Simulation summary

Y2InGaO6 (space group P-6m2) (lattice parameters set to Sc2InGaO6 values) was studied in PBE (remark: without LO-TO splitting), where its highest phonon wavenumber at q = 0 (without LO–TO splitting) equals 710 cm⁻¹.
SiGe3O8 (space group Immm) was studied in HSE06@PBE, where its calculated smallest direct gap equals 3.745 eV.
bixbyite Al2O3 (space group Ia-3) was studied in HSE06@PBE, where its calculated smallest direct gap equals 7.048 eV. Experimentally, Al2O3 (hR10, R-3c) has a band gap of 8.7 eV (ceramic, >99% purity).
Within PET-OMAD-S (machine-learned potential), Ag3Hg3Sn2 (space group Pmm2) (remark: without LO-TO splitting) is found to have a highest phonon wavenumber at q = 0 (without LO–TO splitting) of 142 cm⁻¹.